Simulation summary

According to DFT (PBE), Al6P2As3Sb in #8 (uniaxially strained by +0.8% along [001]) has an electron effective mass of 0.17 electron masses. At the DFT (LDA) level, cubic hafnium oxide shows an electron effective mass of 0.78 electron masses. At the DFT (PBE) level, K4AgAuBi2 in #12 (+1% (100) biaxial strain) shows an electron effective mass of 0.20 electron masses. At the DFT (PBEsol) level, LaHO2 in P21/m (-3% biaxial strain in the (001) plane) shows an electron effective mass of 0.56 electron masses.